DFT results

When HoIn (Pm3̄m, no. 221) is calculated with r²SCAN, the absorption of a small sphere in water (400 to 700 nm) is 13 μm²/μm³ and the absorption of a small sphere in water (700 to 1350 nm) is 3.5 μm²/μm³. When Sr₂MnFeO₆ (Fm3̄m, no. 225) is calculated with r2SCAN+U, the reflectance (450 nm) is 25 %, the reflectance (550 nm) is 20 %, the reflectance (633 nm) is 12 % and the reflectance (650 nm) is 10 %. When Ca₂TiIr₄Si₃ (P4̄m2, no. 115) is calculated with r²SCAN, the shear modulus is 65.7 GPa, the Young's modulus is 173 GPa, the Poisson ratio is 0.32, the density is 9.48 g/cm³, the hydrostatic bulk modulus is 160 GPa and the universal anisotropy index is 0.28. When MnIr₃ (I4/mmm, no. 139) is calculated with r²SCAN, the electrons per atom (filled shells, Mn 3d) is 5.6, the band centre from the Fermi level (filled shells, Mn 3d) is -2.91 eV, the electrons per atom (filled shells, Ir 5d) is 7.9 and the band centre from the Fermi level (filled shells, Ir 5d) is -3.57 eV. We ran r²SCAN on Ta₃NbC (C2/m, no. 12) and found that its plasma frequency is 5.09 eV, its rms Fermi velocity is 5.11 ×10⁵ m/s, its resistivity times mean free path is 10.2 ×10⁻¹⁶ Ω m², its lowest plasma frequency is 3.10 eV, its highest plasma frequency is 6.83 eV and its resistivity times mean free path along best axis is 5.87 ×10⁻¹⁶ Ω m². When YbTcSi2O7 (C2) is calculated with r²SCAN, the electrons per atom (filled shells, Si 3p) is 0.9, the band centre from the valence band top (filled shells, Si 3p) is -7.43 eV, the electrons per atom (filled shells, O 2p) is 5.1 and the band centre from the valence band top (filled shells, O 2p) is -5.81 eV. We ran r²SCAN on U₃Cu₄Ge₄ (Immm, no. 71) and found that its states at the Fermi level per eV per atom of its element (U 6d) is 0.20, its states at the Fermi level per eV per atom of its element (U 5f) is 1.18, its states at the Fermi level per eV per atom of its element (Cu 3d) is 0.056, its states at the Fermi level per eV per atom of its element (Ge 4s) is 0.006 and its states at the Fermi level per eV per atom of its element (Ge 4p) is 0.11. We ran r²SCAN on SrNi₂Si₃ (Cmcm, no. 63) and found that its reflectance (450 nm) is 45 %, its reflectance (550 nm) is 53 %, its reflectance (633 nm) is 57 % and its reflectance (650 nm) is 57 %. We ran r2SCAN shifted to the HSE06 gap on TlLa(CO₃)₂ (C2/c, no. 15) and found that its onset of direct absorption at 1 per μm is 5.94 eV, its calculated onset above band gap is 0.21 eV, its onset of direct absorption at 10 per μm is 6.22 eV, its direct absorption at 589 nm is 0.00 per μm and its efficiency of an ideal solar cell 0.5 μm thick by direct absorption is 0.0 %. We ran r²SCAN on Nd₂CuO₄ (Cmce, no. 64) (remark: 4f levels left out) and found that its calculated least direct gap is 1.00 eV. We ran r²SCAN on SmPd₂Ga₂ (I4/mmm, no. 139) and found that its formation energy is -0.83 eV per atom. We ran r²SCAN on La₂Co₉Al (Cmmm, no. 65) and found that its nearest neighbours (Co–Co) is 2.38 Å, its nearest neighbours (Co–Al) is 2.61 Å and its nearest neighbours (La–Co) is 2.81 Å.